{"compound": "gaseous Rh(OOH)(CO)2", "method": "ωB97X-D3(BJ)", "dipole moment [D]": 2.19}
{"compound": "pre-reaction complex of the gas-phase insertion NbCl5 + SiH2 → Nb(SiH2Cl)Cl4", "system": "in the singlet electronic state", "method": "PW6B95-D3(BJ)//ωB97X-D3(BJ)", "remark": "not checked against measurements", "enthalpy at 298 K relative to the separated reactants [kJ/mol]": -125.4}